Computed values

| Formula | Case | Theory | Remark | Result |
|---|---|---|---|---|
| β-Si3N4(0001) surface terminated with 6.0 Si-H and 6.0 NH groups per nm² | reaction Si-H* + HfCp(NMe2)3 → Si-NMe2* + HfH(C5H5)(NMe2)2 (HfCp(NMe2)3 = (cyclopentadienyl)tris(dimethylamido)hafnium), supercell area of 1.50 nm² | rev-vdW-DF2//r2SCAN+rVV10 | r2SCAN+rVV10 missed its lab check on barriers | reaction barrier from the adsorbed state 1.72 eV; apparent activation energy relative to the separated reactants 1.05 eV |
| Ru(chd)(CO)3-dosed a-HfO2, 6.7 OH/nm², i.e. Ru(chd)(CO)3 → Ru(chd)(CO)2* + CO | reaction Ru(chd)(CO)2* + H2 → Ru(chd)(CO)2(H2) (which leaves the surface), supercell area of 1.19 nm² | optB88-vdW//r2SCAN+rVV10 | not checked against measurements; one patch of a glass that a learned potential made | reaction barrier from the adsorbed state 0.49 eV; apparent activation energy relative to the separated reactants 0.37 eV; energy of the adsorbed products relative to the separated reactants 0.01 eV; energy of the separated products relative to the separated reactants 1.02 eV; E_des of the gaseous product 1.01 eV |
| amorphous SiO2 after drying, with exposed, strained Si and a free OH coverage of 1.4 per nm² | reaction RuCp2 → Ru(C5H5)* + C5H5* (opening one of the surface's Si-O bonds; RuCp2 = bis(cyclopentadienyl)ruthenium), supercell area of 1.45 nm² | r2SCAN+rVV10 | this method missed its lab check on barriers; an unconfirmed saddle; one patch of a glass that a learned potential made; the slab has a lower form | reaction barrier from the adsorbed state 1.08 eV; apparent activation energy relative to the separated reactants 0.23 eV |
| amorphous Al2O3 at 7.2 OH per nm² with surface O-MoOF3* formed via O-H* + MoOF4 → O-MoOF3* + HF | reaction MoOF3* + H2 → MoHOF2* + HF, supercell area of 1.11 nm² | optB88-vdW//r2SCAN+rVV10 | not checked against measurements; a lower path may exist; one patch of a glass that a learned potential made; the slab has a lower form | reaction barrier from the adsorbed state 1.38 eV; apparent activation energy relative to the separated reactants 1.28 eV |